Computed values

| Crystal | Case | Method | Remark | Result |
|---|---|---|---|---|
| 3C-GaP | pair made of N incorporated on the P sublattice and a Ga vacancy (NP–VGa), charge q = -1, electron spin 1, symmetry ≈ C_3v | r2SCAN on HSE06 geometries | - | net spin on all the Ga atoms 0.15 electrons; net spin on all the N atoms 0.01 electrons; net spin on all the P atoms 1.84 electrons |
| beta-Ga₂O₃ | pair made of In incorporated on the Ga sublattice and Mg incorporated on the Ga sublattice (InGa–MgGa), charge +1, spin 1, on the Ga site with 6 O at a mean 2.00 Å and the Ga site with 6 O at a mean 2.00 Å, about C1 symmetry | r2SCAN on HSE06 geometries | - | net spin on all the Ga atoms -0.04 electrons; net spin on all the In atoms 0.00 electrons; net spin on all the Mg atoms -0.01 electrons; net spin on all the O atoms 2.05 electrons |
| α-GaN | pair made of Sc incorporated on the Ga sublattice and a N vacancy (ScGa–VN), defect charge -1, total spin 1, approximate point group Cs | DD-PBE0 on HSE06 geometries | the ground state is unsure | net spin on all the Ga atoms 0.93 electrons; net spin on all the N atoms 0.59 electrons; net spin on all the Sc atoms 0.48 electrons |
| monoclinic ZrO₂ | pair made of Ga incorporated on the Zr sublattice and Hf incorporated on the Zr sublattice (GaZr–HfZr), q = 0, S = 1/2, approximately C1 symmetry | HSE | a lower, rearranged state exists | net spin on all the Ga atoms -0.01 electrons; net spin on all the Hf atoms 0.00 electrons; net spin on all the O atoms 1.03 electrons; net spin on all the Zr atoms -0.03 electrons |
| rocksalt MgO | pair made of Ga incorporated on the Mg sublattice and Li incorporated on the Mg sublattice (GaMg–LiMg), q = +1, S = 1/2, approximate Cs symmetry | DD-PBE0 on HSE06 geometries | HSE06, which gave the structure, may spread the hole too far | net spin on all the Ga atoms 0.00 electrons; net spin on all the Li atoms 0.00 electrons; net spin on all the Mg atoms -0.02 electrons; net spin on all the O atoms 1.02 electrons |